Within Stillinger-Weber (force field), ZnCd4HgS6 in Pm is found to have an isotropic shear modulus μ (Hill approximation) of 34.74 GPa, an aggregate Young's modulus Y (VRH) of 88.23 GPa, an ω_max(Γ) of the simulation cell of 419.3 1/cm, an energy relative to the composition-weighted average of Cd5HgS6 and Zn5HgS6 in their Pm forms of 9.712 meV per atom, a Voigt-Reuss-Hill Poisson ratio ν_VRH of 0.270 and a speed of sound (longitudinal, polycrystalline) of 4.586 km/s.